DFT results

PBE predicts that Zn₂Mn₂SeTe₃ (P3m1, #156) has a heat of formation of -0.17 eV per atom.